First-principles data

hybrid DFT (HSE06) gives rhombohedral RbBrF6 (rubidium hexafluorobromate) in R-3m a calculated bandgap of 5.4 eV.